DFT results

crystal & case & method & remark & quadrupole coupling C_Q of ¹⁷O [MHz] \\
\hline
InGaZnO4 in the amorphous state & O atom (bonded to 1 Ga and 3 Zn; 3.25 Å from the defect) at interstitial H (charge -1; as a hydroxyl; nearest metals Zn at 2.5 Å, Ga at 2.7 Å, Zn at 2.7 Å, In at 2.8 Å and Zn at 2.8 Å) & LAK on r2SCAN geometries & such values missed their lab check; a learned potential made the glass; metals trap two of the electrons, and in HSE06 such forms are almost never as stable as charge +1; includes a lasting rearrangement of the glass & 3.28 \\